Calculations on Y3ZrO in Pm-3m (no spin) with r2SCAN+rVV10 yield an atomic volume of 22.5 Å³ per atom.

Calculations on CaHfN2 in R-3m, rhombohedral with mBJ yield a computed Eg (mBJ) of 1.74 eV.

Calculations on MnFeGe in P-3m1 with r2SCAN yield a bulk modulus K of 96 GPa.

With r2SCAN, we obtain for the Ge2Mg2Ni(20-1) surface in C2/m, monoclinic (NSP calculation) a γ_surf of 0.81 J m-2.

With r2SCAN+rVV10, we obtain for GaAl4Sb5 in R3m a hydrogenic donor binding energy of 10.5 meV, an effective Bohr radius of a hydrogenic donor of 54.7 Å and a static relative permittivity εr screening a point charge of 12.3.

Calculations on Li2Ni12P7 in P-6, hexagonal with r2SCAN yield a bulk modulus K of 169 GPa.

With r2SCAN, we obtain for O5Pb3Ti in Pnma, orthorhombic an atomic volume of 17.8 Å³ per atom.

With r2SCAN, we obtain for KC3O4N3 in C2/m a mass density of 2.17 g/cm3, an energy relative to competing phases of 698 meV/atom and a crystal binding energy relative to isolated atoms of 4.78 eV/atom.